Within DD-r2SCANH, In2SeS (Cm) (-2% uniaxial strain along [010]) is found to have a theoretical VBM–CBM gap of 2.06 eV.

Within MACE-MPA-0 (machine-learned potential), Bi1 Na3 Se4 (I-42m, #121) is found to have a bulk modulus of 21 GPa.

Within SG4, Hf3VCN2 (I4mm) is found to have a V/N of 12.5 Å3/atom.

HgCdSSe (Pmm2) was studied in DFT-LDA, where its E_form equals -0.43 eV per atom.

Within HSE, Mo1 Ta4 (R-3m, #166) (remark: without LO-TO splitting) is found to have a highest Γ-point phonon frequency of 218 cm-1.

Within r²SCAN, SrLaNO (R3m) is found to have a total (electronic + ionic) dielectric constant of 39.2.

Cd1 K2 S4 Sn1 (C2, #5) (+0.8% uniaxial strain along [010]) was studied in GGA-PBEsol, where its elastic strain energy equals 0.045 meV/atom and its applied uniaxial stress (σ > 0 for tension) equals 0.065 GPa.

Be2 Mg3 Se5 (R3m, #160) was studied in r²SCAN, where its V/N equals 22.5 Å3/atom.

Within DFT-LDA, C3 Ti1 Zr2 (I4/mmm, #139) is found to have a V/N of 11.6 Å3/atom.

Within M06-SX, ordered HgS0.5Te0.5 (R3m, #160) is found to have a theoretical VBM–CBM gap of 0.00 eV.

Within r²SCAN, ordered In0.6Al0.4P (I-4m2, #119) (-1% biaxial strain in the (001) plane) is found to have a cell parameter a of 4.009 Å, a c-axis lattice parameter of 29.00 Å, a crystal density of 3.942 g/cm3, an avg. NN distance rNN of 2.459 Å, a d_min(In–first shell) of 2.526 Å and a d_max from In to its first coordination shell of 2.537 Å.

Cu2 Fe1 Ir1 (P4mm, #99) was studied in PET-OMat-S (machine-learned potential) (remark: not the ground state), where its bulk modulus equals 111 GPa.

Sn1 Te1 (P3m1, #156) was studied in r2SCAN+rVV10, where its E_form equals -0.20 eV per atom. When Sn1 Te1 (Fm-3m) is measured, the formation enthalpy is -14.5 kcal/mol (298 K).

Within PET-MAD-S 1.6 (machine-learned potential), Al1 As5 Ga4 In1 P1 (Pmm2, #25) is found to have a G_Hill of 38.65 GPa, a Hill-averaged Young's modulus of 96.70 GPa, a maximum zone-centre vibrational frequency of the computational cell of 354.9 cm-1, a ΔH_mix relative to In2Ga4PAs5 (Pmm2) and Al2Ga4PAs5 (Pmm2) of 5.041 meV/atom, a Poisson's ratio from the Hill-averaged bulk and shear moduli of 0.251 and an empirical-model Hv of 5.835 GPa.

Within HSE, Cd3ZnSe4 (R3m) (at 4 GPa) is found to have a V/N of 25.7 Å3/atom.

NiCu2In (P4/mmm) was studied in PBEsol+SOC, where its density of states within about 0.2 eV of the Fermi energy equals 0.483 states/eV per atom.

Within r²SCAN, Hg3 Se1 Sn1 Te3 (P4/mmm, #123) (on the lattice of Pb3SnSeTe3) is found to have an avg. NN distance rNN of 2.988 Å and an average of the 6 shortest interatomic distances from the Hg site of 3.185 Å.

Within LDA (VWN), Cu1 Hf1 Pd1 Pt1 (I-4m2, #119) is found to have a theoretical VBM–CBM gap of 0.00 eV.

Within DFT-LDA, F6 Hf1 K1 Tl1 (P312, #149) is found to have a harmonic mean of the directional hole effective masses of 4.287 mₑ.

Within GGA-PBEsol, ordered In0.5Ga0.5BAs2 (Amm2, #38) is found to have a lowest optical phonon frequency at Γ (imaginary shown as negative) of 40.22 cm-1.

ordered Mg0.5Zn0.5O (R3m, #160) (at 4 GPa) was studied in r²SCAN, where its volumetric change equals -2.674 %.

Within HSE, MoPd3Se8 (R-3) is found to have an E_form of -0.29 eV per atom.

ordered Hg0.5Mg0.5S0.75Se0.25 (Pmm2, #25) (on the lattice of Cd2Mg2S3Se) was studied in GGA-PBEsol, where its lowest optical phonon frequency at Γ (imaginary shown as negative) equals 24.48 cm-1.

B2 FeSi (-2% biaxial strain in the (110) plane) was studied in TM (remark: doubtful: the average over energy may be far from the value at the Fermi level itself, and can even change the other way), where its density of states within about 0.2 eV of the Fermi energy equals 0.269 states/eV per atom.

B2 N1 P1 (P3m1, #156) (+2% biaxial strain in the (10-10) plane) was studied in N12, where its lowest optical phonon frequency at Γ (imaginary shown as negative) equals 288.3 cm-1.

Within r²SCAN, Ni1 Si2 Y2 Zn1 (Pmm2, #25) (at 5 GPa) (remark: without LO-TO splitting) is found to have a highest Γ-point phonon frequency of 395 cm-1.

Within HSE, Cd3 Pb1 Se4 (Pmmm, #47) (on the lattice of Ca3PbSe4) is found to have a density of states within about 0.2 eV of the Fermi energy of 0.072 states/eV per atom.

KLiCu2Br4 (I222) was studied in rev-vdW-DF2, where its theoretical VBM–CBM gap equals 1.99 eV.

Within HISS, B2 Ga3 P5 (Imm2, #44) is found to have a bulk modulus of 119 GPa.

Within PET-MAD-S 1.6 (machine-learned potential), Ca1 Cs1 F1 I3 Rb1 (Imm2, #44) is found to have a lowest optical phonon frequency at Γ (imaginary shown as negative) of 21.53 cm-1.

Within r²SCAN, Cu2 Zn1 Zr1 (Fm-3m, #225) is found to have a density of states within about 0.2 eV of the Fermi energy of 0.324 states/eV per atom, an average Fermi velocity of 5.898 10⁵ m/s, a direction-averaged ωp of 4.425 eV and a direction-averaged ρλ of 15.37 10⁻¹⁶ Ω m².

Ag1 C4 Ga1 N2 P2 (Cmm2, #35) was studied in r²SCAN (remark: without LO-TO splitting), where its highest Γ-point phonon frequency equals 2285 cm-1.